Calculations on Ba2SnPoO6 (R-3) with r2SCANh yield a calculated band gap of 2.75 eV.

Calculations on CuCo2S3 (C2221) with r²SCAN yield a density of 4.43 g/cm³, an energy above competing phases of 35 meV/atom, a cohesive energy of 4.13 eV/atom and a states at Fermi level of 0.70 per eV per atom.

Calculations on europium oxide hydroxide (EuO(OH)) (R3̄m) with r²SCAN yield a net moment of 1.50 μB/atom.

With r²SCAN, we obtain for Tl₃Y₂ (Fdd2) (non-spin-polarized) a volume of 26.9 Å³/atom.

With r²SCAN, we obtain for PdSnTh (R3m) a net moment of 0.00 μB/atom.

Calculations on Cl₄Fe₂O (C2/m) with HSE yield a volume of 26.8 Å³/atom.

With GGA-PBE, we obtain for B₈ThU (Cmmm) a net moment of 0.00 μB/atom.

Calculations on Al₃FeO₆ (Pna2₁) with r2SCAN+U yield a largest atomic moment of 3.89 μB, a magnetisation of 0.00 T and a lead of parallel spins over the best other order of -4 meV per magnetic atom.

With r2SCAN+rVV10, we obtain for AuTeBr7 (P-1) an energy above competing phases of 10 meV/atom.

Calculations on KSrMn3As3 (P4/nmm) with r²SCAN yield a net moment of 0.00 μB/atom.

With r²SCAN, we obtain for As₃Ba (C2/m) a density of 5.36 g/cm³, an energy above competing phases of -18 meV/atom, a cohesive energy of 3.44 eV/atom and a states at Fermi level of 0.04 per eV per atom.

Calculations on Hg₂Pb₂Pd (P4/mnc) with r²SCAN yield a volume of 25.2 Å³/atom.

With r²SCAN, we obtain for BaCaZn₂ (Pmmn) a net moment of 0.00 μB/atom.

Calculations on Co₂H₂NaO₁₀Se₂ (P1̄) with r2SCAN+U yield a density of 4.01 g/cm³ and an energy above competing phases of 25 meV/atom.

With r²SCAN, we obtain for perovskite neodymium orthochromite (remark: 4f moments left out) a net moment of 0.00 μB/atom.

With r2SCAN+rVV10, we obtain for rock-salt RbBr (Fm-3m) a net moment of 0.00 μB/atom.

Calculations on AlB₄NO₆ (F4̄3m) with r²SCAN yield a density of 3.32 g/cm³, an energy above competing phases of 8 meV/atom and a cohesive energy of 6.75 eV/atom.

Calculations on Br₃K₇Mn₂O₆ (P6̄) with r²SCAN yield a net moment of 0.00 μB/atom.

With r²SCAN, we obtain for Y2Co3In (P63/mmc) a density of 7.21 g/cm³, an energy above competing phases of 122 meV/atom, a cohesive energy of 4.31 eV/atom and a states at Fermi level of 0.43 per eV per atom.

With r²SCAN, we obtain for Zr4C3O (Pm-3m) a net moment of 0.00 μB/atom.

With r2SCAN+U, we obtain for CrFe₂O₆V (R3) a calculated least direct gap of 0.96 eV.

With r²SCAN, we obtain for CoLi₃O₃ (P1) a density of 3.84 g/cm³, an energy above competing phases of 92 meV/atom and a cohesive energy of 4.33 eV/atom.

With r²SCAN, we obtain for F₁₁KMgZr₂ (Cm) a volume of 14.4 Å³/atom.

With r²SCAN, we obtain for BF₈Nb (Pmmn) a calculated band gap of 5.54 eV.